[HSE06] NiPd8Pt3 (No. 1) (remark: doubtful: it includes the strain energy of another functional's geometry): energy of mixing from Pd2Ni and Pd2Pt in the C2/m structure = -23.28 meV/atom